Calculated properties

- Cd9K14Tl21 (P-62m): r²SCAN states at the Fermi level 0.17 per eV per atom
- C2H12GaN2O11P3 (Cc): r2SCAN+rVV10 mean Bader basin volume (N) 12.3 Å³, mean Bader basin volume (H) 3.4 Å³, mean Bader basin volume (Ga) 6.7 Å³, mean Bader basin volume (C) 7.9 Å³, mean Bader basin volume (P) 2.8 Å³, mean Bader basin volume (O) 16.0 Å³